Calculated properties

According to MS1, SrPF in Cmcm, orthorhombic has an average DOS within approximately ±0.4 eV of the Fermi level of 0.144 states/eV per atom.